DFT results

1. Ca2H3PO6 (space group P-62m): PBE0@PBE theoretical lowest direct bandgap 4.189 eV